* AuBi2As, thin (11-20)-oriented layer, thickness ≈ 10 Å, indices referred to the ordered cell, Cu substituted for the outermost Au: PBEsol work function 4.31 eV
* WMo3S4Te4 (Cm), neutral W-on-Te antisite (site 1 of 4), 24-atom cell, from the pure elements: PET-OMAD-S (machine-learned potential) (remark: doubtful: it includes the strain energy of another functional's geometry) defect formation energy 4.92 eV
* Mg3PtPd, (001) film, about 9 Å thick ({110} on the underlying tetragonal axes), with Ag for the outermost Mg: r2SCAN work function 4.56 eV
* orthorhombic AgCNS, tellurium on the silver site, 1 of 8 replaced: PBEsol substitution energy 1.45 eV